Computed values

crystal; space group; theory; ΔE(VB1–VB2) [eV]
Pr₂PtO₄; Cmce; DFT-r2SCAN; 0.00